Calculated properties

Q: What does r2SCAN+rVV10 shifted to the HSE06 gap give for Y2CBr2 (R-3m, No. 166)?
A: The calculated E_onset − Eg is 0.08 eV, the E_onset (direct absorption, α = 10/μm) is 1.70 eV, the α at 589 nm (direct transitions only) is 19 per μm and the theoretical maximum power conversion efficiency of a 0.5 μm thick solar cell from direct absorption is 27.9 %.

Task: estimate the r2SCAN+U result for BaCu(TeO3)2 (C2/c, No. 15).
Answer: number of electrons in occupied 5p states per Te atom 2.0, centre of gravity of the occupied Te 5p states with respect to the top of the valence band -4.01 eV, number of electrons in occupied 2p states per O atom 5.1 and centre of gravity of the occupied O 2p states with respect to the top of the valence band -2.39 eV

Q: What does r2SCAN meta-GGA give for Sc2Co2Ga3 (C2/m)?
A: The calculated band gap is 0.0 eV.

Task: estimate the r2SCAN+rVV10 result for Sr2YInTe5 (Cmc21, No. 36).
Answer: elastic modulus c11 74.4 GPa, elastic modulus c12 17.9 GPa, elastic modulus c13 26.7 GPa, elastic modulus c22 53.1 GPa, elastic modulus c23 24.8 GPa and elastic modulus c33 53.5 GPa

Task: estimate the r2SCAN meta-GGA result for Sc3MgPd12 (P4/mmm).
Answer: Sc 3d partial density of states at the Fermi level per eV per Sc atom 0.41 and Pd 4d partial density of states at the Fermi level per eV per Pd atom 0.64

Q: What does r2SCAN meta-GGA give for YNi4Sn2 (I4/mcm, No. 140)?
A: The maximum ρλ over the transport axes is 17.9 ×10⁻¹⁶ Ω m².

Q: What does r2SCAN+rVV10 shifted to the HSE06 gap give for C6H10Cl2N2O (P-1)?
A: The E_onset (direct absorption, α = 1/μm) is 4.62 eV, the calculated E_onset − Eg is 0.03 eV, the E_onset (direct absorption, α = 10/μm) is 4.68 eV, the α at 589 nm (direct transitions only) is 0.00 per μm and the theoretical maximum power conversion efficiency of a 0.5 μm thick solar cell from direct absorption is 0.0 %.

Task: estimate the r2SCAN meta-GGA result for Ca4AuInN2 (Amm2, No. 38).
Answer: volume per atom 21 Å^3/atom

Q: What does r2SCAN with spin–orbit coupling give for RbTlBeF4 (P21/m, No. 11)?
A: The energy separation of the spin-split valence bands is 0.00 meV, the valence-band linear Rashba/Dresselhaus spin-splitting coefficient is 0.00 eV Å, the conduction-electron spin splitting is 0.00 meV and the spin-splitting coefficient α for conduction electrons is 0.00 eV Å.

Q: What does r2SCAN meta-GGA give for Y2RuZn (Fm-3m, No. 225)?
A: The volume per atom is 21 Å^3/atom.

Q: What does r2SCAN+rVV10 give for SrLaAuTe3 (Cmcm, No. 63)?
A: The elastic modulus c11 is 82.6 GPa, the elastic modulus c12 is 30.4 GPa, the elastic modulus c13 is 18.1 GPa, the elastic modulus c22 is 58.6 GPa, the elastic modulus c23 is 29.1 GPa and the elastic modulus c33 is 67.7 GPa.

Q: What does r2SCAN meta-GGA give for Ti2Cu2Zn (I4/mmm, No. 139)?
A: The mean atoms-in-molecules (AIM) basin volume for Ti is 12.7 Å³, the mean atoms-in-molecules (AIM) basin volume for Cu is 15.4 Å³ and the mean atoms-in-molecules (AIM) basin volume for Zn is 13.0 Å³.

Task: estimate the r2SCAN+rVV10 result for ZnPuCl6 (P-31m, No. 162).
Answer: nearest-neighbour bond length d(Zn–Cl) 2.46 Å and nearest-neighbour bond length d(Pu–Cl) 2.61 Å

Task: estimate the r2SCAN meta-GGA result for CaMg3Au4 (P4/mmm).
Answer: interband imaginary permittivity ε″ at 0.5 eV 89, interband imaginary permittivity ε″ at 0.75 eV 44, interband imaginary permittivity ε″ at 1 eV 30, interband imaginary permittivity ε″ at 1.25 eV 24, interband imaginary permittivity ε″ at 1.5 eV 18 and interband imaginary permittivity ε″ at 2 eV 12

Q: What does r2SCAN meta-GGA give for Ba3Cu2Ga9 (Immm, No. 71)?
A: The interband imaginary permittivity ε″ at 3 eV is 13 and the interband imaginary permittivity ε″ at 5 eV is 6.0.

Task: estimate the r2SCAN meta-GGA result for Cs3Cr2O8H (C2/m, No. 12).
Answer: energy above the ground-state hull 3 meV/atom, cohesive energy of the solid 4.43 eV/atom and density 3.94 g/cc

Q: What does r2SCAN meta-GGA give for PdPtIn2 (P4/mmm)?
A: The Pd 4d partial density of states at the Fermi level per eV per Pd atom is 0.20, the Pt 5d partial density of states at the Fermi level per eV per Pt atom is 0.26, the In 5s partial density of states at the Fermi level per eV per In atom is 0.084 and the In 5p partial density of states at the Fermi level per eV per In atom is 0.26.

Q: What does HSE06 hybrid DFT give for BaMgNiF7 (P21/c, No. 14)?
A: The calculated minimum vertical gap between the valence and conduction bands is 3.11 eV.

Task: estimate the r2SCAN meta-GGA result for NbP2O7 (P21).
Answer: elastic modulus c46 -24.0 GPa

Q: What does r2SCAN meta-GGA give for MgPdZn2 (Pmmn, No. 59)?
A: The interband imaginary permittivity ε″ at 3 eV is 12 and the interband imaginary permittivity ε″ at 5 eV is 4.7.

Q: What does r2SCAN meta-GGA give for YAuZn (P63/mmc)?
A: The maximum ρλ over the transport axes is 13.1 ×10⁻¹⁶ Ω m².

Task: estimate the r2SCAN meta-GGA result for NaRhF6 (C2/m).
Answer: conduction-band effective mass at 4° from the a axis 5.9 m_e, effective electron mass in the b direction 10 m_e and electron mass 4° off the ab-plane normal 30 m_e

Task: estimate the r2SCAN meta-GGA result for Li2Ag3NpS6 (C2/m, No. 12).
Answer: DOS(EF) (with SOC) 0.39 per eV per atom

Q: What does r2SCAN+U give for PbAcCu2F8 (I-4, No. 82)?
A: The zz component of the Pb electric-field-gradient tensor in its principal axis system is -0.76 ×10²¹ V/m², the (Vxx − Vyy)/Vzz at the Pb site is 0.00, the zz component of the Ac electric-field-gradient tensor in its principal axis system is -11.5 ×10²¹ V/m² and the (Vxx − Vyy)/Vzz at the Ac site is 0.00.

Q: What does r2SCAN+U give for K17Fe5O16 (Cm, No. 8)?
A: The hole effective mass at 13° from the normal to the bc plane is 14 m_e and the hole effective mass at 13° from the c axis is 16 m_e.

Task: estimate the r2SCAN with spin–orbit coupling result for C6H10Cl2N4 (P21/c).
Answer: energy separation of the spin-split valence bands 0.00 meV, valence-band linear Rashba/Dresselhaus spin-splitting coefficient 0.00 eV Å, conduction-electron spin splitting 0.00 meV and spin-splitting coefficient α for conduction electrons 0.00 eV Å

Task: estimate the r2SCAN meta-GGA result for cesium hydroxide (Pnma, No. 62).
Answer: nearest-neighbour bond length d(O–H) 0.97 Å and nearest-neighbour bond length d(Cs–O) 3.06 Å

Q: What does r2SCAN meta-GGA give for Ti3AsN (Cmcm, No. 63)?
A: The Ti 3d partial density of states at the Fermi level per eV per Ti atom is 0.65, the As 4s partial density of states at the Fermi level per eV per As atom is 0.007, the As 4p partial density of states at the Fermi level per eV per As atom is 0.080 and the N 2p partial density of states at the Fermi level per eV per N atom is 0.046.

Q: What does r2SCAN meta-GGA give for La2CuSnO6 (P21/m, No. 11)?
A: The TN is 195 K, the mean-field critical temperature is 376 K, the Curie–Weiss temperature is -190 K, the magnon bandwidth is 337 meV and the maximum magnon propagation speed is 130 km s⁻¹.

Task: estimate the r2SCAN meta-GGA result for BaMnAgAs2 (I-4m2, No. 119).
Answer: calculated band gap 0.0 eV

Q: What does r2SCAN+rVV10 give for C2I2F4 (P21/c, No. 14)?
A: The electron DOS mass mde is 2.9 m_e, the effective density of states for electrons at T = 300 K is 1.3e+20 cm⁻³, the energy separation to the next conduction band is 0.45 eV, the effective hole mass is 3.5 m_e, the hole DOS mass mdh is 8.5 m_e and the effective density of states for holes at T = 300 K is 6.2e+20 cm⁻³.

Task: estimate the r2SCAN meta-GGA result for MnAgAuZn (F-43m, No. 216).
Answer: number of electrons in occupied 3d states per Mn atom 5.5, band center ε_3d − EF of occupied Mn states -3.50 eV, number of electrons in occupied 4d states per Ag atom 9.8, band center ε_4d − EF of occupied Ag states -5.39 eV, number of electrons in occupied 5d states per Au atom 9.7 and band center ε_5d − EF of occupied Au states -5.18 eV